Calculated properties

PBEsol+D3(BJ) run on CaCu4Cd in F-43m, on the lattice of CaCu4In finished: N(E) within ~0.2 eV of E_F = 0.584 states/eV per atom